Calculations on the (100) surface of MgGa2Al2 (I4/mmm) (4.1 Å film) with PBEsol+D3 (remark: doubtful) yield an electronic DOS in a window of about ±0.2 eV centered on the Fermi energy of 0.408 states/eV per atom.
Experiment gives TiS2 (P-3m1) a formation enthalpy of -400.8 kJ/mol (298.15 K). With PET-MAD-S 1.6 (machine-learned potential), we obtain for 1T-titanium disulfide (P$\bar{3}$m1, trigonal) (remark: doubtful: it includes the strain energy of another functional's geometry) an E$_{form}$ of -1.54 eV/atom.
Calculations on Ni$_2$PbSn$_3$Zn (Cm, monoclinic) with r²SCAN+rVV10 yield a calculated band gap of 0.00 eV.
With BEEF-vdW, we obtain for a (001) slab of B$_4$Co$_2$Ta (Immm, orthorhombic) (12.4 Å film) an electronic DOS in a window of about ±0.2 eV centered on the Fermi energy of 0.482 states/eV per atom.
Calculations on Na2BeGeSe4 (I-4) with AM05 yield an orientationally averaged effective hole mass (harmonic average) of 0.495 mₑ.
Calculations on neutral antisite Zr on the Y sublattice (Zr$_{\mathrm{Y}}$) (site 2 of 2) in MnS$_6$Y$_2$Zr (R3, rhombohedral) (30-atom cell, from the pure elements) with r2SCAN yield a formation energy E$_f$ of 1.79 eV.
With r2SCAN, we obtain for Ir$_3$Mg$_2$Zn$_6$ (C2/m, monoclinic) an E$_{form}$ of -0.27 eV/atom.
Calculations on Te on the Sb site (Te$_{\mathrm{Sb}}$) (site 2 of 2) in AsLa$_4$PSb$_2$ (P2/m, monoclinic) (1 in 8) with HSE06 yield an electronic DOS in a window of about ±0.4 eV centered on the Fermi energy of 0.117 states/eV per atom.